r2SCAN gives La4Pd12Ga (space group Im-3m) an electrons per atom (filled shells, La 5d) of 2.0, a band centre from the Fermi level (filled shells, La 5d) of -3.32 eV, an electrons per atom (filled shells, La 4f) of 0.2, a band centre from the Fermi level (filled shells, La 4f) of -2.89 eV, an electrons per atom (filled shells, Pd 4d) of 9.3 and a band centre from the Fermi level (filled shells, Pd 4d) of -3.28 eV.

r2SCAN gives nickel tin germanide (Ni5SnGe) (space group P4/mmm, No. 123) an electrons per atom (filled shells, Ge 4s) of 1.5, a band centre from the Fermi level (filled shells, Ge 4s) of -9.83 eV, an electrons per atom (filled shells, Ge 4p) of 3.3 and a band centre from the Fermi level (filled shells, Ge 4p) of -4.10 eV.

r2SCAN predicts that Pd3Pt3Sn2 (space group Pmmm) has an electrons per atom (filled shells, Sn 5p) of 2.4 and a band centre from the Fermi level (filled shells, Sn 5p) of -4.85 eV.

r2SCAN gives the Sc-Pt-Al compound ScPt2Al4 (space group Pnma, No. 62) an electrons per atom (filled shells, Sc 3d) of 1.9, a band centre from the Fermi level (filled shells, Sc 3d) of -1.96 eV, an electrons per atom (filled shells, Pt 5d) of 9.0, a band centre from the Fermi level (filled shells, Pt 5d) of -4.40 eV, an electrons per atom (filled shells, Al 3p) of 2.2 and a band centre from the Fermi level (filled shells, Al 3p) of -3.74 eV.